Simulation summary

## tetragonal BeCdSn2P4 [I-4, #82]
TASK results
average electron effective mass: 0.27 mₑ

## orthorhombic PbGe2Si5 [Pmm2, #25]
MVS results
average electron effective mass: 0.27 mₑ

## Rb2HfIBr5 [I4mm]
r2SCAN+D3(BJ) results
remark: doubtful
average electron effective mass: 1.23 mₑ

## triclinic Ag2TaNb5O16 [P1, #1]
GGA-PBEsol results
average electron effective mass: 1.58 mₑ